molybdenite (molybdenum disulfide) (space group P6₃/mmc), Bi(S), optimal growth conditions for doping, Bi at 0 eV and S at -1.49 eV on a chemical-potential scale where the pure elements are 0 by r²SCAN+rVV10 with HSE06 band edges (remark: not converged with the cell's size; the defect may not keep this charge in a larger cell; not checked against measurements) → E_form at the VBM (q = +1) 1.51 eV